* intermetallic Fe₃Pd₄Cu (I4/mmm, tetragonal): r2SCAN meta-GGA field gradient Vzz (Pd) 3.37 ×10²¹ V/m², field gradient's asymmetry (Pd) 0.34, quadrupole coupling size (Pd) 53.8 MHz, highest NQR line (Pd) 15.8 MHz, field gradient Vzz (Cu) -1.11 ×10²¹ V/m², field gradient's asymmetry (Cu) 0.00
* silver technetium chloride (AgTcCl₄) (P1̄, triclinic): r²SCAN+rVV10 field gradient Vzz (Ag) -4.90 ×10²¹ V/m², field gradient's asymmetry (Ag) 0.75, field gradient Vzz (Tc) 21.4 ×10²¹ V/m², field gradient's asymmetry (Tc) 0.03, quadrupole coupling size (Tc) 66.8 MHz, highest NQR line (Tc) 11.1 MHz
* yttrium gallium arsenide (Y₁₀Ga₃As₃) (P6̄2m, hexagonal): r2SCAN meta-GGA field gradient Vzz (Ga) 5.83 ×10²¹ V/m², field gradient's asymmetry (Ga) 0.03, quadrupole coupling size (Ga) 24.1 MHz, highest NQR line (Ga) 12.1 MHz, field gradient Vzz (As) 6.09 ×10²¹ V/m², field gradient's asymmetry (As) 0.47
* LaPtCuSn2 (P21/m): r2SCAN meta-GGA field gradient Vzz (La) 7.12 ×10²¹ V/m², field gradient's asymmetry (La) 0.02, quadrupole coupling size (La) 35.5 MHz, highest NQR line (La) 7.60 MHz, field gradient Vzz (Cu) -1.71 ×10²¹ V/m², field gradient's asymmetry (Cu) 0.20